Computed values

aluminum (Al) (space group Fm-3m, #225), Zn_Al defect by RPBE + defect scattering theory → specific residual resistivity (dilute limit) 0.204 μΩ cm per at.%
Heusler InCu2Sc, r2SCAN-relaxed structure by DFT (r2SCAN) → ρ₀λ figure of merit in the constant-mean-free-path approximation 13.5 ×10⁻¹⁶ Ω m²
an isolated pair of neutral Al and Ti atoms, lowest electronic state found, the interaction energy over the bare nuclei's repulsion by scalar-relativistic r2SCAN (remark: not checked against measurements; r2SCAN's free Ti atom has a configuration that isn't the lowest in CCSD(T)) → screening function at an interatomic distance of 1.4 Å 0.00424, screening function at an interatomic distance of 1.5 Å 0.00304, screening function at an interatomic distance of 1.6 Å 0.00214, screening function at an interatomic distance of 1.8 Å 0.000859, screening function at an interatomic distance of 2 Å -9.35e-05, screening function at an interatomic distance of 2.2 Å -0.000671
bare NiSi(010), in the setting Pnma, whose b is the shortest axis, Si atom (in C3H9Si; bonded to 3 C, and to Si of the surface) of reacted SiMe3Cl (split into C3H9Si (on Si) and Cl (on Si)), coverage 0.89 per nm² by r2SCAN ΔSCF on r2SCAN+rVV10 geometries (remark: its lab check passed, but had no case like this; the thin slab distorts; the surface is metastable, as it has a lower form; other products may be lower) → binding energy of the Si 2p3/2 photoemission line (zero at the Fermi level, calibrated using one measured line) 99.43 eV, Si 2p3/2 binding energy shift relative to the substrate peak -0.14 eV, Si 2p3/2 CLS in the initial-state approximation, relative to the substrate peak -1.22 eV, relaxation contribution to the Si 2p3/2 chemical shift with respect to the substrate peak 1.08 eV
a-InGaZnO4:O_i, at a site where it rests at charge 0 as a peroxide ion, with O bonded to Ga at 2.04 Å, Zn at 2.16 Å, In at 2.27 Å, and O bonded to Ga at 2.06 Å, Ga at 2.15 Å, In at 2.42 Å, Fermi level at the conduction band minimum, against ½O2 by hybrid DFT (HSE06) (remark: a learned potential made the glass; not checked against measurements, and a related check on crystals missed; one site in one model) → E_form, charge state 0 0.81 eV, E_form, charge state -2 -0.79 eV
polar orthorhombic (Pca21) HfO2 with Ba on 3.12% of the cation sites and compensating vacancies on 1.56% of the O sites, (111) film at +1% biaxial strain, one quasi-random Hf31BaO63 cell by r2SCAN+rVV10 → theoretical density 10.254 g/cm3, effective frequency of the polar phonons 295 1/cm
RhH(PF3)2 adsorbed on RhSi(011) (MnP type, b < a < c setting) with Si termination by optB88-vdW//rev-vdW-DF2 (remark: the same calculation in rev-vdW-DF2 missed its lab check) → E_f (vs. Rh(s), HF(g), PH3(g), H2(g)) -6.17 eV
[Cu(NH2OH)2(H2O)4]²⁺ complex in water, octahedral, doublet, ligand bound by 1 O on N and 1 amine N, protonated at O on N and amine N; ligand, in any protonation state: hydroxylamine by ωB97M-V/SMD//B3LYP-D4 with no outer waters → IAO partial charge of Cu 1.39 e, average IAO charge per NH2OH ligand 0.14 e, IAO charge per coordinated H2O (avg.) 0.08 e, max q_IAO(H) 0.440 e, integrated spin density on Cu 0.74
SiH on O-precovered Ru(0001) (11.8 O/nm²), cell cross-section 1.02 nm^2 by rev-vdW-DF2 (remark: this method missed its lab check on clean surfaces) → E_f (vs. SiH4(g), H2(g)) -0.65 eV, change in E_ads with respect to the pristine surface (positive = less strongly bound) 0.99 eV
reaction AuCl(CO)(g) → AuCl(g) + CO(g) by CCSD(T)//ωB97X-D3(BJ) (remark: not checked against measurements) → D_0 2.27 eV
wurtzite Al0.75Sc0.25N with Ga on 16.7% of the cation sites, stress-free, one quasi-random Al28Sc12Ga8N48 cell, single domain by DFT (PBEsol) (remark: not checked against measurements) → C11 306 GPa, C12 143 GPa, C13 124 GPa, C33 239 GPa, C44 92 GPa
CH2I + F⁻ channel of DEA to gaseous CH2FI by r2SCAN-D4//ωB97X-D3(BJ) (remark: not checked against measurements) → Eth (thermochemical, 0 K) 1.18 eV
gaseous La(OH)3, name: trihydroxolanthanum by CCSD(T)//ωB97X-D3(BJ) (remark: not checked against measurements) → IE_v 10.41 eV, adiabatic ionization energy 9.34 eV, vertical electron affinity EA_v 0.21 eV, EA_adiab 0.34 eV, anion vertical detachment energy 0.48 eV
bare C54-TiSi2(001), reaction HfCl4 → HfCl3* + Cl* at a full inhibitor layer of aniline (bound by aniline → C6H6N* + H*; 4.5 per nm²), less one molecule per cell,, 1.57 nm² cell, gas at 10 Pa by transition-state theory on r2SCAN+rVV10 (remark: not checked against measurements; from a constrained structure, not a true saddle; the inhibitors move aside, over an unknown barrier; the slab has a lower form; the top may be a constrained point on the way into the layer; with estimated vibrations) → log10 of the prefactor of the reaction from the adsorbed state in s⁻¹ at 250 °C 13.2, log10 k_fwd (k_fwd in s⁻¹, adsorbed reactant) at 250 °C 4.4
gas-phase reaction MoOCl4 + Si(OOH)(OSiH3)3 → Mo(OOSi(OSiH3)3)(OH)Cl4, second reactant: a molecular model of a hydroperoxide; surface modeled: silica by ωB97X-D3(BJ) (remark: another of the model's groups binds in the highest saddle, which may lie too low) → activation entropy at 298 K and 1 bar relative to the separated reactants on the singlet surface -225.3 J/(mol K), zero-point energy correction to the activation enthalpy from separated reactants (singlet pathway) -4.5 kJ mol⁻¹
α-quartz SiO2(0001) with 9.7 geminal silanols per nm², etch step (*O)2SiF2 + HF(g) + H2O(g) → (*O)SiF3 + *OH + H2O(g) (HF breaking the Si-O back bond, with H2O as the proton's relay), 1.44 nm² cell by rev-vdW-DF2//r2SCAN+rVV10 (remark: not checked against measurements; a better way to the gas may need less) → reaction energy of the product desorption step 0.58 eV
amorphous Si3N4 with 4.3 NH2 and 4.3 NH per nm², reaction N-H* + HfCl4 → N-HfCl3* + HCl at a full inhibitor layer of acetic acid (bound by AcOH + NH2* → C2H3O2* + NH3; 4.3 per nm²), 1.16 nm² cell, gas at 10 Pa by transition-state theory on rev-vdW-DF2//r2SCAN+rVV10 (remark: not checked against measurements; its edge-sharing tetrahedra may be unusually reactive; one patch of a glass that a learned potential made; the slab has a lower form; with estimated vibrations) → log10 of the net rate per site in s⁻¹ at 150 °C, ignoring competing reactions -11.9, log10 of the net rate per site in s⁻¹ at 250 °C, ignoring competing reactions -7.1, log10 of the net rate per site in s⁻¹ at 350 °C, ignoring competing reactions -5.3
carbon–manganese neutral-atom pair in isolation, lowest of the calculated electronic states by scalar-relativistic r2SCAN → relative energy E_rel of the second-lowest vs. the lowest electronic configuration found at 0.4 Å 0.98 eV, relative energy E_rel of the second-lowest vs. the lowest electronic configuration found at 0.45 Å 0.99 eV, relative energy E_rel of the second-lowest vs. the lowest electronic configuration found at 0.7 Å 0.41 eV, relative energy E_rel of the second-lowest vs. the lowest electronic configuration found at 0.8 Å 0.44 eV, relative energy E_rel of the second-lowest vs. the lowest electronic configuration found at 0.9 Å 0.20 eV, relative energy E_rel of the second-lowest vs. the lowest electronic configuration found at 1 Å 0.60 eV
aqueous [Pd(C3H4N2)(OH)(H2O)2]⁺ ion, square planar, singlet, ligand bound by 1 ring N, protonated at ring N; ligand, in any protonation state: pyrazole by ωB97M-V/SMD//B3LYP-D4 with no outer waters → HOMO energy level (E_HOMO) -9.663 eV, E_LUMO (possibly a diffuse state) 0.069 eV, continuum solvation energy -292.2 kJ mol⁻¹, magnitude of the dipole moment with the center of mass as origin 7.77 D
ScNiSn (space group Pnma), r2SCAN structure, axes b < a < c by r2SCAN with spin–orbit coupling + Boltzmann transport with a constant mean free path (remark: the same calculation in r2SCAN missed its lab check; so anisotropic that a polycrystal's value can lie far from the mean) → ordinary Hall effect (OHE) coefficient in a weak a-axis magnetic field at 295 K (negative for electrons) 5.70 ×10⁻¹⁰ m³/C, low-field Hall coefficient R0 for H ∥ b at T = 295 K 1.98 ×10⁻¹⁰ m³/C, initial slope dρ_H/dB of the ordinary Hall resistivity at 295 K for B ∥ c (negative if electron-like) 3.19 ×10⁻¹⁰ m³/C, orientationally averaged weak-field ordinary Hall coefficient at 295 K 3.62 ×10⁻¹⁰ m³/C
indium(III) phosphide (InP) (space group P6_3mc, #186), (11-20) prismatic stacking fault, rigid-body shift (1/2)[1-101] by LDA on r2SCAN geometries (remark: not checked against measurements) → fault energy per unit area 407 mJ/m²
W(110) with 8.0 F per nm² on its terrace, etch step *WOF + *F → WOF2(g) (the W is an adatom, and takes F from the terrace), 1.13 nm² cell by r2SCAN+rVV10 (remark: other bonds change too; the saddle may be that of another motion) → ZPVE correction to the reaction barrier -0.01 eV
reaction MoHCp(CO)3* + O* → MoHCp(CO)2* + CO2* on Mo(110) by rev-vdW-DF2 (remark: this method missed its lab check; only an estimate, as no saddle converged) → activation barrier with respect to the separately adsorbed reactants 1.70 eV
α-aluminium oxide (space group R-3c, #167), C_O-H_i pair, in the q = +3 charge state by DFT (r2SCAN) → Bader charge on a single O atom at 2.7 Å from the defect centre -1.67 e, Bader charge on a single Al atom at 2.8 Å from the defect centre 2.51 e, Bader charge on a single O atom at 2.8 Å from the defect centre -1.67 e, Bader charge on a single O atom at 2.9 Å from the defect centre -1.66 e, Bader charge on a single Al atom at 3.0 Å from the defect centre 2.49 e, Bader charge on a single O atom at 3.0 Å from the defect centre -1.67 e
C5H5 adsorbate layer on the cobalt (0001) surface, cell cross-section 0.85 nm^2 by rev-vdW-DF2 (remark: not checked against measurements; a forced packing, past saturation) → adsorbate formation energy averaged over the layer, 4.7 nm⁻², with chemical potentials set by CH4(g) and H2(g) 5.48 eV
monoclinic hafnium dioxide (space group P2_1/c, #14), F_i defect, total magnetic moment 2 μB for q = +1 and 1 μB for q = 0, metastable configuration at q = +1 by DD-r2SCAN (remark: the same atoms are lower as another defect) → generalised configuration coordinate offset ΔQ between the +1 and 0 charge states 3.55 amu^½ Å, maximum atomic displacement between charge states +1 and 0 0.16 Å
the gas-phase dissociation TaF4Cl⁺ → TaF3Cl⁺ + F by ωB97M-V//ωB97X-D3(BJ) (remark: not checked against measurements) → energy of dissociation at 0 K 2.07 eV
gas-phase dissociative ionization e⁻ + Zr(MeCp)2Me → Zr(MeCp)Me⁺ + MeCp + 2 e⁻ by r2SCAN-D4//ωB97X-D3(BJ) (remark: not checked against measurements) → Eth (thermochemical, 0 K) 10.06 eV
a-In-Zn-O (cation ratio In:Zn = 1:1), In atom (neighbours O at 2.13, 2.17, 2.18, 2.20, 2.21 and 2.58 Å; nearest metal Zn at 2.97 Å; 4.7 Å from the defect) at an O vacancy (charge +1; the missing O was bonded to 1 In and 2 Zn; nearest metals Zn at 1.7 Å, Zn at 1.9 Å, In at 2.1 Å, Zn at 3.4 Å and Zn at 3.5 Å) by LAK on r2SCAN geometries (remark: a learned potential made the glass; this form is never the stable one in HSE06) → s-orbital spin population in the atom's PAW sphere 0.001 electrons, p component of the local spin magnetization in the PAW sphere 0.000 electrons, on-site d spin population (PAW sphere) 0.000 electrons
MgO (space group Fm-3m), recoiling O atom, bonded to 6 Mg, 184-atom cell at 0 K, kicked about 3° off [100], 3° from pointing at a bonded neighbour, on a line that passes 0.1 Å from the Mg atom 2.1 Å ahead, one trajectory after a recoil of 106 eV by r2SCAN molecular dynamics → kinetic energy of the primary knock-on atom at 312.77 fs 0.30 eV
wurtzite GaN with Zn on 8.33% of the cation sites and Zr on 8.33% of the cation sites, stress-free, one quasi-random Ga40Zn4Zr4N48 cell, single domain by r2SCAN+rVV10 → clamped-ion e33 -0.92 C/m2, ion-relaxation contribution to e33 2.12 C/m2, clamped-ion C33 427 GPa
amorphous In-Ga-Zn oxide (In:Ga:Zn = 2:1:1), Zn atom (bonded to 4 O at 1.92 to 2.02 Å), defect-free, quenched sample 1 by r2SCAN with semicore states (remark: such values missed their lab check; a learned potential made the glass) → ⁶⁷Zn NQCC (C_Q) -13.5 MHz